DFT results

Task: estimate the TPSS result for BaAlGa3O7 (space group #173) (remark: doubtful: it includes the strain energy of another functional's geometry).
Answer: mixing energy relative to BaGa4O7 and BaAl4O7 in the P63/m structure -6.734 meV per atom